compound & system & functional & remark & electric quadrupole coupling constant C_Q of the O-17 nucleus [MHz] \\
\hline
amorphous InGaZnO4 (cooled at 3 K/ps) & O atom (bonded to 2 In and 1 Zn; 3.05 Å from the defect) at an O vacancy (charge 0; the missing O was bonded to 2 In and 1 Ga; nearest metals Ga at 1.5 Å, In at 1.8 Å, In at 2.4 Å, Zn at 3.2 Å and Zn at 3.2 Å) & LAK on r2SCAN geometries & such values missed their lab check; a learned potential made the glass & 5.28 \\